compound  symmetry  case  method  result
kesterite Cu2ZnGeS4  I-4  Ni_Cu defect (site 2 of 2), Ni doping level: 25%  r2SCAN+rVV10  net spin moment of the cell 1 μB; largest spin moment on one atom 0.884 μB
Ge2SeTe  Cm  (010) surface, 10.1 Å film  HSE06  calculated smallest direct gap 1.276 eV
cubic TaNi4Cu intermetallic  F-43m  -  rev-vdW-DF2  density of states within about 0.4 eV of the Fermi level 0.699 states/eV per atom
monoclinic Sr2O5I  C2  (001) surface, film thickness 16.9 Å  r²SCAN  work function 3.5 eV
monoclinic Ta4W3 intermetallic  Cm  (010) surface, film thickness 4.8 Å  r²SCAN  surface energy 3.5 J/m2
cubic Ta4CoRu7Al4 intermetallic  P-43m  -  r²SCAN  volume 14 Å³/atom
tetragonal Mo5Ir4Rh intermetallic  P4/mmm  (110) surface, film thickness 3.9 Å  PBEsol  work function 4.6 eV
hexagonal Mg3Y3Pd2Au intermetallic  P-62m  (10-10) surface, film thickness 12.9 Å  mBEEF  work function 3.3 eV